At the DFT (PBEsol) level, cubic BiLuNi (space group F-43m) (keeping the LuNiSb lattice) shows a shear modulus (Hill average) of 69.96 GPa, a Young's modulus (Hill average) of 177.3 GPa, an elastic constant C11 of 240.3 GPa, an elastic constant C12 of 70.31 GPa, an elastic constant C44 of 61.42 GPa and a largest spin moment on one atom of 0.000 μB.
At the PET-OMat-S+D3(BJ) (machine-learned potential) level, rhombohedral AlAs6Ga7P2 (space group R3) shows a shear modulus (Hill average) of 45.64 GPa, a Young's modulus (Hill average) of 112.1 GPa, an elastic constant C11 of 131.0 GPa, an elastic constant C12 of 43.26 GPa, an elastic constant C13 of 35.12 GPa and an elastic constant C33 of 128.7 GPa.
According to PET-OMat-S (machine-learned potential), rhombohedral AgBi2CuLi4 (space group R3m) has a shear modulus (Hill average) of 14.58 GPa, a Young's modulus (Hill average) of 39.16 GPa, an elastic constant C11 of 75.42 GPa, an elastic constant C12 of 29.50 GPa, an elastic constant C13 of 18.70 GPa and an elastic constant C33 of 89.07 GPa.
According to SevenNet-0 (machine-learned potential), orthorhombic AgAuPt2 (space group Pmm2) has a shear modulus (Hill average) of 31.96 GPa, a Young's modulus (Hill average) of 90.32 GPa, a Poisson's ratio (Hill average) of 0.413, a longitudinal speed of sound in a polycrystal of 3.534 km/s, a transverse speed of sound in a polycrystal of 1.359 km/s and an elastic Debye temperature of 179.6 K.
At the PET-MAD-S 1.6 (machine-learned potential) level, hexagonal B2SiTi3 (space group P63/mmc) shows a shear modulus (Hill average) of 71.15 GPa, a Young's modulus (Hill average) of 184.2 GPa, an elastic constant C11 of 206.5 GPa, an elastic constant C12 of 105.6 GPa, an elastic constant C13 of 127.7 GPa and an elastic constant C33 of 213.0 GPa.
At the PET-OMat-S (machine-learned potential) level, tetragonal AlLa2O6Ru (space group P4/mmm) shows a shear modulus (Hill average) of 71.65 GPa, a Young's modulus (Hill average) of 190.9 GPa, an elastic constant C11 of 276.8 GPa, an elastic constant C12 of 170.4 GPa, an elastic constant C13 of 107.3 GPa and an elastic constant C33 of 385.8 GPa.
According to SevenNet-l3i5 (machine-learned potential), cubic Ni4PdZr (space group F-43m) has a shear modulus (Hill average) of 68.67 GPa, a Young's modulus (Hill average) of 183.4 GPa, an elastic constant C11 of 264.1 GPa, an elastic constant C12 of 146.5 GPa, an elastic constant C44 of 76.20 GPa and a Poisson's ratio (Hill average) of 0.335.
According to PET-OMAD-S (machine-learned potential), hexagonal B4NbTi (space group P6/mmm) has a shear modulus (Hill average) of 221.9 GPa, a Young's modulus (Hill average) of 511.5 GPa, an elastic constant C11 of 580.9 GPa, an elastic constant C12 of 59.49 GPa, an elastic constant C13 of 136.5 GPa and an elastic constant C33 of 394.5 GPa.
At the DFT (PBEsol) level, cubic thallium chloride (space group Fm-3m) shows a shear modulus (Hill average) of 7.58 GPa, a Young's modulus (Hill average) of 20.55 GPa, an elastic constant C11 of 51.51 GPa, an elastic constant C12 of 9.75 GPa and an elastic constant C44 of 3.23 GPa. Experimentally, TlCl (Pm-3m) has a shear modulus of 9 GPa and a Young's modulus of 25 GPa.
At the PET-OMat-S (machine-learned potential) level, orthorhombic CoCuNb (space group Imma) shows a shear modulus (Hill average) of 76.25 GPa, a Young's modulus (Hill average) of 200.3 GPa, a Poisson's ratio (Hill average) of 0.314, a longitudinal speed of sound in a polycrystal of 5.596 km/s, a transverse speed of sound in a polycrystal of 2.917 km/s and an elastic Debye temperature of 410.1 K.
At the MACE-MPA-0 (machine-learned potential) level, CdSe (space group Fm-3m) shows a shear modulus (Hill average) of 26.28 GPa, a Young's modulus (Hill average) of 68.32 GPa, an elastic constant C11 of 97.04 GPa, an elastic constant C12 of 36.89 GPa, an elastic constant C44 of 24.01 GPa and a Poisson's ratio (Hill average) of 0.300. In the lab, CdSe (P63mc) shows a shear modulus of 15.3 GPa, a Young's modulus of 42 GPa and a Poisson's ratio of 0.37.
At the PET-MAD-S 1.6 (machine-learned potential) level, MgHg3S3Se (space group Pm) shows a shear modulus (Hill average) of 14.58 GPa and a Young's modulus (Hill average) of 40.03 GPa.